At the transition-state theory on ωB97M-V//r2SCAN+rVV10 level, (2,4-dimethylpentadienyl)(ethylcyclopentadienyl)ruthenium adsorbed on a full inhibitor layer of bis(dimethylamino)dimethylsilane (bound by SiMe2(NMe2)2 + H* → SiC4H12N* + C2H7N; 0.7 per nm²) on methylated amorphous SiO2 with 2.8 Si-CH3/nm² and 1.4 OH/nm² (model of SiOCH) (surface cell area 1.45 nm²) (remark: not checked against measurements; one patch of a glass that a learned potential made; the slab may have a lower form; with estimated vibrations) shows a molecular desorption activation energy from the local Arrhenius slope at 250 °C of 0.73 eV, a decadic logarithm of the molecular desorption rate constant in s⁻¹ at 150 °C of 10.1, a decadic logarithm of the molecular desorption rate constant in s⁻¹ at 250 °C of 11.8 and a decadic logarithm of the molecular desorption rate constant in s⁻¹ at 350 °C of 12.9. At the transition-state theory on rev-vdW-DF2//r2SCAN+rVV10 level, MoOCl4 adsorbed on a full inhibitor layer of pyridine (bound by pyridine → C5H4N* + ½ H2; 4.5 per nm²) on clean TiN (100) facet (surface cell area 1.78 nm²) (remark: not checked against measurements; each molecule is taken to wait as the bound ion; the adsorbed precursor is ionized, so this holds only at about one per cell; with estimated vibrations) shows a molecular desorption activation energy from the local Arrhenius slope at 400 °C of 2.12 eV, a decadic logarithm of the molecular desorption rate constant in s⁻¹ at 250 °C of -3.9, a decadic logarithm of the molecular desorption rate constant in s⁻¹ at 400 °C of 0.7 and a decadic logarithm of the molecular desorption rate constant in s⁻¹ at 550 °C of 3.6. At the transition-state theory on rev-vdW-DF2//r2SCAN+rVV10 level, H2O adsorbed on a full inhibitor layer of chlorotrimethylsilane (bound by SiMe3Cl → SiC3H9* + Cl*; 2.0 per nm²) on W (110), bare (surface cell area 1.48 nm²) (remark: r2SCAN+rVV10 missed its lab check on layers' densities and losses; includes a rearrangement of the surface) shows a molecular desorption activation energy from the local Arrhenius slope at 250 °C of 0.41 eV, a decadic logarithm of the molecular desorption rate constant in s⁻¹ at 150 °C of 11.1, a decadic logarithm of the molecular desorption rate constant in s⁻¹ at 250 °C of 12.1, a decadic logarithm of the molecular desorption rate constant in s⁻¹ at 350 °C of 12.7 and a decadic logarithm of the molecular desorption rate constant in s⁻¹ at 450 °C of 13.1. According to transition-state theory on r2SCAN+rVV10, MoO2Cl2 adsorbed on a full inhibitor layer of (dimethylamino)trimethylsilane (bound by SiMe3(NMe2) + H* → SiC3H9* + C2H7N; 2.5 per nm²) on amorphous HfO2 with 6.7×10¹⁴ OH/cm² (surface cell area 1.19 nm²) (remark: not checked against measurements; one patch of a glass that a learned potential made; with estimated vibrations) has a molecular desorption activation energy from the local Arrhenius slope at 400 °C of 1.14 eV, a log10 of the pre-exponential for desorption of the adsorbed molecule without reaction, in s⁻¹, at 400 °C of 17.8, a decadic logarithm of the molecular desorption rate constant in s⁻¹ at 250 °C of 6.8, a decadic logarithm of the molecular desorption rate constant in s⁻¹ at 400 °C of 9.2 and a decadic logarithm of the molecular desorption rate constant in s⁻¹ at 550 °C of 10.8. At the transition-state theory on r2SCAN+rVV10 level, HfCl4 adsorbed on a full inhibitor layer of benzoic acid (bound by PhCOOH + NH2* → C7H5O2* + NH3; 4.3 per nm²), less one molecule per cell, on a-Si3N4 with an areal density of 4.3 per nm² for NH2 and 4.3 per nm² for NH (surface cell area 1.16 nm²) (remark: not checked against measurements; one patch of a glass that a learned potential made; the slab has a lower form; with estimated vibrations) shows a molecular desorption activation energy from the local Arrhenius slope at 250 °C of 0.49 eV, a log10 of the pre-exponential for desorption of the adsorbed molecule without reaction, in s⁻¹, at 250 °C of 16.5, a decadic logarithm of the molecular desorption rate constant in s⁻¹ at 150 °C of 10.6, a decadic logarithm of the molecular desorption rate constant in s⁻¹ at 250 °C of 11.7 and a decadic logarithm of the molecular desorption rate constant in s⁻¹ at 350 °C of 12.5. At the transition-state theory on rev-vdW-DF2//r2SCAN+rVV10 level, tricarbonyl(trimethylenemethane)ruthenium adsorbed on Ru(0001) + (2×2)-O_hcp at θ = 1/4 (surface cell area 1.01 nm²) (remark: not checked against measurements) shows a molecular desorption activation energy from the local Arrhenius slope at 250 °C of 2.76 eV, a decadic logarithm of the molecular desorption rate constant in s⁻¹ at 150 °C of -12.2, a decadic logarithm of the molecular desorption rate constant in s⁻¹ at 250 °C of -5.9, a decadic logarithm of the molecular desorption rate constant in s⁻¹ at 350 °C of -1.6 and a decadic logarithm of the molecular desorption rate constant in s⁻¹ at 450 °C of 1.4. According to transition-state theory on rev-vdW-DF2//r2SCAN+rVV10, isopropoxodimethylaluminium adsorbed on Cu2O(100) with 5.6 bridging OH/nm² (model of native copper oxide) (surface cell area 1.43 nm²) (remark: not checked against measurements; includes a rearrangement of the surface) has a molecular desorption activation energy from the local Arrhenius slope at 250 °C of 1.39 eV, a decadic logarithm of the molecular desorption rate constant in s⁻¹ at 150 °C of 3.4, a decadic logarithm of the molecular desorption rate constant in s⁻¹ at 250 °C of 6.6, a decadic logarithm of the molecular desorption rate constant in s⁻¹ at 350 °C of 8.7 and a decadic logarithm of the molecular desorption rate constant in s⁻¹ at 450 °C of 10.2. At the transition-state theory on HSE06-D3(BJ)//r2SCAN+rVV10 level, TiCl4 adsorbed on a full inhibitor layer of bis(dimethylamino)dimethylsilane (bound by SiMe2(NMe2)2 + H* → SiC4H12N* + C2H7N; 2.0 per nm²), less one molecule per cell, on amorphous TiO2 with 4.1×10¹⁴ OH/cm² (surface cell area 1.46 nm²) (remark: not checked against measurements; one patch of a glass that a learned potential made; with estimated vibrations) shows a molecular desorption activation energy from the local Arrhenius slope at 250 °C of 1.23 eV, a decadic logarithm of the molecular desorption rate constant in s⁻¹ at 150 °C of 2.3, a decadic logarithm of the molecular desorption rate constant in s⁻¹ at 250 °C of 5.2 and a decadic logarithm of the molecular desorption rate constant in s⁻¹ at 350 °C of 7.1. According to transition-state theory on rev-vdW-DF2//r2SCAN+rVV10, bis(ethylbenzene)molybdenum adsorbed on a full inhibitor layer of aniline (bound by aniline → C6H6N* + ½ H2; 2.6 per nm²) on Mo (110), bare (surface cell area 1.54 nm²) (remark: not checked against measurements; a structure isn't fully relaxed; with estimated vibrations) has a molecular desorption activation energy from the local Arrhenius slope at 250 °C of 0.69 eV, a decadic logarithm of the molecular desorption rate constant in s⁻¹ at 150 °C of 10.2, a decadic logarithm of the molecular desorption rate constant in s⁻¹ at 250 °C of 11.8 and a decadic logarithm of the molecular desorption rate constant in s⁻¹ at 350 °C of 12.8. At the transition-state theory on HSE06-D3(BJ)//r2SCAN+rVV10 level, bis(dimethylamino)dimethylsilane adsorbed on amorphous Ta2O5 with 4.7×10¹⁴ OH/cm² (surface cell area 1.27 nm²) (remark: not checked against measurements; one patch of a glass that a learned potential made; the slab has a lower form) shows a molecular desorption activation energy from the local Arrhenius slope at 250 °C of 1.42 eV, a decadic logarithm of the molecular desorption rate constant in s⁻¹ at 150 °C of 3.4, a decadic logarithm of the molecular desorption rate constant in s⁻¹ at 250 °C of 6.6, a decadic logarithm of the molecular desorption rate constant in s⁻¹ at 350 °C of 8.8 and a decadic logarithm of the molecular desorption rate constant in s⁻¹ at 450 °C of 10.4. At the transition-state theory on optB88-vdW//r2SCAN+rVV10 level, TiCl4 adsorbed on Co (0001), bare (surface cell area 0.84 nm²) (remark: not checked against measurements) shows a molecular desorption activation energy from the local Arrhenius slope at 250 °C of 2.23 eV, a decadic logarithm of the molecular desorption rate constant in s⁻¹ at 150 °C of -9.6, a decadic logarithm of the molecular desorption rate constant in s⁻¹ at 250 °C of -4.5, a decadic logarithm of the molecular desorption rate constant in s⁻¹ at 350 °C of -1.1 and a decadic logarithm of the molecular desorption rate constant in s⁻¹ at 450 °C of 1.4. According to transition-state theory on rev-vdW-DF2//r2SCAN+rVV10, MoO2Cl2 adsorbed on a full inhibitor layer of acetic acid (bound by AcOH + OH* → C2H3O2* + H2O; 5.4 per nm²), less one molecule per cell, on amorphous Al2O3 with 7.2×10¹⁴ OH/cm² (surface cell area 1.11 nm²) (remark: not checked against measurements; one patch of a glass that a learned potential made; the reference layer relaxed to a lower form; the slab has a lower form; with estimated vibrations) has a molecular desorption activation energy from the local Arrhenius slope at 400 °C of 0.89 eV, a decadic logarithm of the molecular desorption rate constant in s⁻¹ at 250 °C of 9.2, a decadic logarithm of the molecular desorption rate constant in s⁻¹ at 400 °C of 11.2 and a decadic logarithm of the molecular desorption rate constant in s⁻¹ at 550 °C of 12.4. At the transition-state theory on optB88-vdW//r2SCAN+rVV10 level, butanethiol adsorbed on Cu (100), bare (surface cell area 1.01 nm²) (remark: not checked against measurements) shows a molecular desorption activation energy from the local Arrhenius slope at 250 °C of 1.01 eV, a decadic logarithm of the molecular desorption rate constant in s⁻¹ at 150 °C of 5.2, a decadic logarithm of the molecular desorption rate constant in s⁻¹ at 250 °C of 7.5, a decadic logarithm of the molecular desorption rate constant in s⁻¹ at 350 °C of 9.1 and a decadic logarithm of the molecular desorption rate constant in s⁻¹ at 450 °C of 10.2.